Simulation summary

formula, space group, method, result
ordered AgAlTe1.5S0.5, "C2, no. 5", r2SCAN+rVV10, highest principal lattice thermal conductivity (LTC) at 300 K from an r2SCAN phonon BTE calculation 1.06 W m-1 K-1
Cs2WO6Te, "Pnma, no. 62", hybrid DFT (HSE06), ΔHf -1.8 eV per atom
Pb8AgCs7, "Pa-3, no. 205", r2SCAN+rVV10, density 5.95 g/cm^3; decomposition energy (negative if stable) 30 meV per atom; E_coh 2.42 eV per atom
Hf2(CN2)F6, P4/mbm, DFT (r2SCAN), ε∞ 2.73; frequency of the lowest Γ-point optical mode 20 cm⁻¹; highest phonon frequency at Γ with the non-analytical term correction 2326 cm⁻¹